First-principles data

crystal	system	functional	remark	E_ads (negative for stable adsorption) [eV]
MeSO3H adsorbed on dried amorphous SiO2, with strained, exposed Si and 1.4 free OH per nm²	coverage 0.69 per nm², intact	HSE06-D3//r2SCAN+rVV10	the same calculation in r2SCAN+rVV10 missed its lab check; one small patch, and a learned potential made the glass; the surface is metastable, as it has a lower form; at best metastable, as a reacted form is lower in r2SCAN+rVV10	-1.29
AlMe3 adsorbed on fluorinated monoclinic HfO2(-111), with 18.3 F per nm²	coverage 0.76 per nm², intact	rev-vdW-DF2//r2SCAN+rVV10	not checked against measurements; partly dissociated, with a bond stretched by over 18%; counts from the monomer, though the vapour can be largely dimers; the surface is metastable, as it has a lower form; at best metastable, as a reacted form is lower in r2SCAN+rVV10; a bond of the surface opens	-0.63
SiH2(NEt2)2 adsorbed on Si(111), with one H on each top Si atom	coverage 0.65 per nm², intact	HSE06-D3//r2SCAN+rVV10	not checked against measurements	-0.69
adsorbed HF on hydroxylated alpha-Al₂O₃(0001), 15.3 bridging OH/nm²	coverage 0.73 per nm², intact	RPBE-D3//r2SCAN+rVV10	not checked against measurements	-0.84